First-principles data

DFT-r2SCAN run on Ti3Ir2Zn3 (P-62m), (10-10) surface, 18.1 Å film finished: γ_surf = 2.33 J/m^2
DFT-r2SCAN run on (001) NaTlO2 surface (I4_1/amd), 9.4 Å slab finished: γ_surf = 1.03 J/m^2